Simulation summary

Q: What does r2SCAN+D3(BJ) give for Ga4TeS3 (Pm) (P1 chemical order, 39% hetero-pairs) (remark: doubtful: it includes the strain energy of another functional's geometry)?
A: The total energy with respect to the Cm-ordered phase is -0.131 meV/atom.

Task: estimate the DFT-LDA result for GaAgSeSO8 (C2/m) (C2/m chemical order, 100% hetero-pairs) (remark: doubtful: it includes the strain energy of another functional's geometry).
Answer: total energy with respect to the Cm-ordered phase -1.572 meV/atom